Calculations on a Ga atom (bonded to 4 O at 1.84 to 1.85 Å) (the higher in coupling of 2 such) in a-InGaZnO4 obtained at a quenching rate of 270 K ps⁻¹ (defect-free, quenched sample 6) with LAK on r2SCAN geometries (remark: such values missed their lab check; a learned potential made the glass) yield a gallium-71 quadrupolar coupling C_Q of 18.8 MHz.
With DFT (r2SCAN), we obtain for a Ga atom (bonded to 6 O; 3.52 Å from the defect) at interstitial H (charge +1; as a hydroxyl; nearest metals Ga at 2.3 Å, Ga at 2.4 Å, Ga at 2.4 Å, Ga at 2.8 Å and Ga at 3.0 Å) in amorphous form of Ga2O3 (remark: such values missed their lab check; a learned potential made the glass) a gallium-71 quadrupolar coupling C_Q of -12.9 MHz and an EFG asymmetry parameter η of 0.09.